{"compound": "PbTlI2Br", "space_group": "No. 123", "system": "external pressure of 1.5 GPa", "method": "PBE0@PBE", "calculated band gap [eV]": 2.1}
{"compound": "TiMo2NbSi4", "space_group": "Pmm2", "method": "PBEsol", "calculated band gap [eV]": 0.0}
{"compound": "SnZnO2", "space_group": "No. 129", "method": "HSE06@PBE", "calculated band gap [eV]": 1.9}
{"compound": "ordered W0.5Mo0.5Se0.75Te1.25", "space_group": "No. 6", "system": "-0.75% isotropic strain within the (001) plane", "method": "PBE+D3(BJ)", "calculated band gap [eV]": 0.0}
{"compound": "PbSnP2", "space_group": "R3m", "method": "HSE06@PBE", "calculated band gap [eV]": 0.9}
{"compound": "AlCoTa", "space_group": "No. 65", "method": "PBE", "calculated band gap [eV]": 0.0}
{"compound": "ordered WSe1.5S0.5", "system": "2D sheet, both in-plane lattice constants changed by +1%", "method": "PW91", "calculated band gap [eV]": 1.6}
{"compound": "NbBiPb2O6", "space_group": "No. 25", "system": "external pressure of 2 GPa", "method": "r²SCAN+rVV10", "calculated band gap [eV]": 1.4}
{"compound": "SbI3", "system": "2D sheet", "method": "HSE06", "calculated band gap [eV]": 2.8}
{"compound": "SnO2", "space_group": "No. 154", "method": "PBE", "calculated band gap [eV]": 1.8, "measured": "SnO2 (phase not stated): band gap 3.5 eV (approximate value, undoped n-type)"}
{"compound": "ordered Cd0.5Hg0.5V2O4", "space_group": "No. 216", "method": "PBE", "remark": "not the ground state", "calculated band gap [eV]": 0.0}
{"compound": "BiYSbO4Br", "space_group": "No. 139", "system": "+1.5% isotropic strain within the (001) plane", "method": "PBEsol", "calculated band gap [eV]": 0.7}
{"compound": "Ta2VTiSi4", "space_group": "Pmm2", "system": "+2.25% shear strain between [010] and [001]", "method": "PBEsol", "calculated band gap [eV]": 0.0}
{"compound": "rock-salt MgS", "method": "HSE06@PBE", "calculated band gap [eV]": 3.9}
{"compound": "K2SeBr6", "space_group": "No. 225", "system": "+0.5% isotropic strain within the (001) plane", "method": "PBE", "calculated band gap [eV]": 1.5}
{"compound": "Sb2Se2Te", "space_group": "R-3m", "method": "HSEsol", "calculated band gap [eV]": 0.7}
{"compound": "ordered ZnSn0.5Ge0.5O3", "space_group": "No. 146", "system": "+1.6% biaxial strain in (0001), no Poisson relaxation", "method": "PBEsol", "calculated band gap [eV]": 1.1}
{"compound": "monoclinic Ga2O3", "system": "uniaxial strain ∥ [010]: +2%", "method": "HSE06@PBE", "calculated band gap [eV]": 3.6, "measured": "unstrained Ga2O3 (C2/m): band gap 4.9 eV (direct)"}
{"compound": "Rb2Ca2AsSb", "space_group": "P4mm", "system": "+1% biaxial strain in the (001) plane", "method": "HSE06@PBE", "calculated band gap [eV]": 2.1}
{"compound": "Y2La4O9", "space_group": "No. 12", "system": "-1.5% isotropic strain within the (001) plane", "method": "r2SCAN", "calculated band gap [eV]": 4.2}
{"compound": "TiV2C3", "space_group": "No. 164", "method": "revPBE", "calculated band gap [eV]": 0.0}
{"compound": "vacancy-ordered double perovskite PtK2Br6", "system": "+1.5% isotropic strain within the (001) plane", "method": "HSE06@PBE", "calculated band gap [eV]": 1.8}
{"compound": "ordered Cd0.25Zn0.75S0.5Se0.5", "space_group": "No. 156", "system": "-3.6% isotropic strain within the (0001) plane", "method": "HSE06@PBE", "calculated band gap [eV]": 1.4}
{"compound": "PtTi4Si3", "space_group": "No. 6", "method": "PBEsol", "calculated band gap [eV]": 0.0}